Formula	Symmetry	System	Method	Remark	Result
SiO2(101) (α-cristobalite, 4.9 single silanols/nm²)	-	band of the torsion of OH bonded to Ge (mixed with the Ge-O stretch of OH bonded to Ge; the higher in wavenumber of 2 such; one mode per cell) at the reacting site after the step Ge-O-H* + Hf(NMe2)4 → Ge-O-Hf(NMe2)3* + HNMe2 (earlier: GeCl4 binds at O-H and loses Cl as HCl, then H2O replaces the grafted group's Cl with OH, releasing HCl (three times)), cell area 1.6 nm²	r2SCAN+rVV10	the product may have lower forms	share of the named motion in the band 56 %
Si vacancy–H complex near the Si2N2O/Si(001) interface	-	d_int = 3.5 Å (in Si, from interface #1)	HSE	one site in one model; not checked against measurements	binding energy (positive if bound) relative to interstitial H 8.4 Å into the Si (Fermi level at the CBM of Si) 2.35 eV
AcBbA BcCaB-stacked bilayer In2Te3 (α-In2Se3 structure) with the tetrahedral sides facing each other	-	anion positions in capital letters, lowest atomic plane first	DFT-LDA	not checked against measurements; a layer's own planes slip at some shifts, so it may keep its form only by symmetry	calculated band gap 0.40 eV
CH3C(CH2)NCH2(ads) → CH3C(CH2)NCH(ads) + H(ads) on NiSi(010) (Ni/Si termination, b < a < c)	-	-	RPBE//rev-vdW-DF2	-	activation barrier from the adsorbed reactant 1.61 eV; energy of the transition state relative to the gas-phase reactant -0.53 eV
zinc blende GaN co-doped with 25% Zn and 25% Sn on the cation sites	-	zero stress, one Ga24Zn12Sn12N48 special quasirandom structure (SQS)	HSE06 on r2SCAN+rVV10 geometries	not checked against measurements	highest filled level relative to the wurtzite phase's (aligned at the anions) -0.11 eV; lowest empty level relative to the wurtzite phase's (aligned at the anions) -0.08 eV
monoclinic hafnium dioxide	P21/c	point defect Ta_i, charge +3, atom: Ta with 7 O at 2.03 to 2.35 Å and 1 Hf at 2.52 Å, part of the defect	r2SCAN ΔSCF	such values missed their lab check, which had only other elements; the ground state's spin is unsure; the frozen core may make Ta's shifts 10 to 20% too large	core-level Ta 4f binding-energy shift (relative to Ta on Hf's site at charge +1) -2.05 eV; initial-state part of the Ta 4f shift (relative to Ta on Hf's site at charge +1) -1.75 eV; final-state (screening) part of the Ta 4f shift (relative to Ta on Hf's site at charge +1) -0.30 eV
cuprite (dicopper oxide)	-	V_Cu-Mg_Cu associate, minimum-energy configuration at every charge state	DD-r2SCAN	not checked against measurements	relaxation volume (charge 0) -19.1 Å³; slope of the formation energy with tensile biaxial strain in the (001) plane (charge 0, minimum over orientations) 4 meV/%; slope of the formation energy with tensile biaxial strain in the (001) plane (charge 0, maximum over orientations) 105 meV/%; slope of the formation energy with tensile strain under uniaxial stress along [110] (charge 0, minimum over orientations) -4 meV/%; slope of the formation energy with tensile strain under uniaxial stress along [110] (charge 0, maximum over orientations) 63 meV/%
Ag (elemental silver)	Fm-3m	1/2⟨110⟩ edge dislocation with an F interstitial, b = 1/2⟨110⟩, ξ ∥ ⟨112⟩, (111) glide plane, defect repeated periodically every 9.9 Å along the line	RPBE on PBEsol geometries	the same calculation in r2SCAN missed its lab check	binding energy to the dislocation (positive if they attract) 0.61 eV
AlN (10-10) face with all top aluminum sites singly occupied by NH2 and all top nitrogen sites singly occupied by hydrogen	-	surface N atom (bonded to 2 H and Al, and to Sn of the adsorbate; donating an H bond to N; level with the adsorbate-free surface's top heavy atom) beside the adsorbed product of the step N-H* + Sn(NMe2)4 → N-Sn(NMe2)3* + HNMe2, 1.08 nm⁻² coverage	PBEsol ΔSCF on r2SCAN+rVV10 geometries	its lab check passed, but had no case like this; the product may have lower forms	core-level N 1s binding energy (from the vacuum level of the adsorbate-free surface, calibrated to one measured line) 402.05 eV; core-level N 1s binding-energy shift (relative to the substrate's own line) 1.11 eV
the reaction (CH3)2NNH2* → CH3N(CH2)NH2* + H* on Ru(0001) precovered with 2.0 CH2CHCHCH2 per nm²	-	1.02 nm² cell	rev-vdW-DF2	this method missed its lab check on clean surfaces' barriers; any barrier to entering the layer is left out	energy of the transition state relative to the gas-phase reactant -0.62 eV
amorphous In-Ga oxide (In:Ga = 1:5)	-	In atom (bonded to 6 O; 4.00 Å from the defect) at interstitial H (charge +1; as a hydroxyl; nearest metals Ga at 2.3 Å, Ga at 2.5 Å, In at 2.8 Å, Ga at 2.8 Å and In at 3.3 Å)	r²SCAN	such values missed their lab check, which had only other elements; a learned potential made the glass; includes a lasting rearrangement of the glass	quadrupole coupling C_Q of ¹¹⁵In 212 MHz; field-gradient asymmetry η 0.82
non-crystalline In–Ga–Zn oxide with [In]:[Ga]:[Zn] = 2:1:3	-	O atom (bonded to 3 Zn at 1.89 to 1.91 Å), defect-free quenched configuration #7	r²SCAN	such values missed their lab check; a learned potential made the glass	quadrupole coupling C_Q of ¹⁷O 4.46 MHz; field-gradient asymmetry η 0.54
hafnon (hafnium orthosilicate)	-	point defect Sc_Hf, net magnetization 2 μB (q = +1), 1 μB (q = 0)	DD-r2SCAN	the same atoms are lower as another defect; such values missed their lab check	vertical emission energy if radiative (electron capture at charge +1) 6.24 eV; vertical photoionization energy (hole release from charge +1) 2.34 eV
a-InGaO (In:Ga = 1:2)	-	In atom (neighbours O at 2.06, 2.18, 2.20, 2.20 and 2.31 Å; nearest metal Ga at 2.99 Å; 3.96 Å from the defect) at an O vacancy (charge +2; the missing O was bonded to 3 In and 1 Ga; nearest metals In at 2.3 Å, In at 2.3 Å, Ga at 2.5 Å, In at 2.9 Å and Ga at 3.6 Å)	LAK ΔSCF on r2SCAN geometries	not checked against measurements; a learned potential made the glass; includes a lasting rearrangement of the glass; without the cell's charged background, about 0.2 eV higher per unit of positive charge	core-level In 3d binding-energy shift (relative to its element's mean in the defect-free film) 0.43 eV
alpha-aluminium oxide	R-3c	point defect Mo_Al, charge -1, spin 1, about C3 symmetry, nucleus: Mo with 6 O at 2.10 to 2.12 Å, part of the defect and with the most spin	PBEsol on HSE06 geometries	-	net spin on the atom (in its Voronoi cell) 1.532 electrons
anatase (titania)	-	N_O-Mg_Ti associate, charge 0, spin 1/2, about Cs symmetry, nucleus: O with 3 Ti at 1.91 to 1.99 Å, 2.69 Å from the atom with the most spin, mean of 2 alike	r2SCAN on HSE06 geometries	in a test radical the isotropic part was over 25% off the all-electron value	isotropic ¹⁷O hyperfine coupling a -5.86 MHz; axial ¹⁷O hyperfine coupling b (A∥ = a + 2b) -3.07 MHz
H interstitial in amorphous In-Si-O (In:Si = 14:1)	-	sample #5, 152 atoms	r²SCAN	a learned potential made the glass; the activation energy is too high, to judge by measurements on In-Ga-Zn oxides	long-range migration barrier from the deepest site (charge +1) 1.31 eV
beta-Ga2O3	C2/m	Zn on Ga's site next to interstitial H, on the Ga site with 4 O neighbours at a mean 1.84 Å, net spin 1 μB at charge +1 and 0 μB at charge 0	HSE	from an extrapolated curve; such values missed their lab check	relaxation energy (charge +1, from the geometry of charge 0) 0.99 eV; Huang Rhys factor (charge +1, from the geometry of charge 0) 25
unfunctionalized ZrN(100)	-	ordered monolayer of the carboxylic acid C9H18O2 (R-COOH → RCOO* + ½ H2, R = octyl)	r2SCAN+rVV10 on rev-vdW-DF2 geometries	not checked against measurements; a small difference, which magnifies errors	reaction energy per added molecule (on going from 3.18 to 3.82 per nm², negative if favourable) -3.9 eV; reaction energy per added molecule (on going from 3.82 to 4.77 per nm², negative if favourable) -3.8 eV
4H-SiC	P63mc	interstitial Rh, 4H polytype, charge +2, spin 1/2, about Cs symmetry, nucleus: C with 4 Si at 1.86 to 2.01 Å and 1 Rh at 2.22 Å, 2.22 Å from the atom with the most spin	HSE	-	principal ¹³C hyperfine value (smallest in size) 39.7 MHz; principal ¹³C hyperfine value (middle in size) 40.0 MHz; principal ¹³C hyperfine value (largest in size) 60.1 MHz; core-polarization part of the isotropic ¹³C hyperfine coupling -5.75 MHz
HfB2 (hafnium diboride)	P6/mmm	migration of the platinum interstitial	optB86b-vdW on r2SCAN geometries	not checked against measurements; may not be converged with the cell's size	solution energy at the highest saddle (against bulk Pt) 12.58 eV
c-elemental silicon	-	S_Si-Ga_Si associate, net magnetization 0 μB (q = +1), 1 μB (q = 0)	HSE	from an extrapolated curve; such barriers missed their lab check, and real ones can be far lower	classical capture barrier from the configuration-coordinate curves (electron capture at charge +1) 0.14 eV
Si0.5Ge0.5(100)-(2×1), with one H on each dimer atom	-	etch step (*Ge)2(*SiH)Ge• + CF3I(g) → (*Ge)2(*SiH)GeI + CF3(g) (the dangling bond taking I from CF3I), 1.22 nm² cell	r2SCAN+rVV10	not checked against measurements; one random arrangement of the alloy	adsorption energy before reaction (negative if bound) -0.34 eV; reaction energy (from the separated reactants to the separated products) -0.43 eV; reaction energy (from the separated reactants to the adsorbed products, before desorption) -0.57 eV; desorption energy of the gaseous product 0.14 eV
MgZnSe2	P-4m2	As on Se's site, an ordered alloy	r2SCAN+rVV10 with HSE06 band edges	a charge may not be stable; a further charge may be stable; this method missed its lab check	highest stable charge 4 e